Calculated properties

| compound | symmetry | method | ρ(300 K) [micro-ohm cm] |
|---|---|---|---|
| tetragonal HfInIr₂ | P4/mmm | r2SCAN | 8.3 |